Calculated properties

r2SCAN predicts that orthorhombic Bi2AgF11 (Ibam) has a resistivity times mean free path along worst axis of 264 ×10⁻¹⁶ Ω m².
r2SCAN predicts that monoclinic ZnCo5 (C2/m) has a resistivity times mean free path along worst axis of 11.8 ×10⁻¹⁶ Ω m² and a spin polarisation of current of 72 %.
r2SCAN+rVV10 gives rhombohedral BiSn2Sb (R-3m) a resistivity times mean free path along worst axis of 10.4 ×10⁻¹⁶ Ω m².
r2SCAN gives orthorhombic InPd3Mg2Y3 (Amm2) a resistivity times mean free path along worst axis of 32.6 ×10⁻¹⁶ Ω m².